compound  symmetry  functional  lowest zone-center optical phonon frequency (negative if imaginary) [cm-1]
Zr3CoGe2  Pnma  PET-OMat-S (machine-learned potential)  37.12
LaRh2P2  I4/mmm  PET-OMAD-S (machine-learned potential)  82.81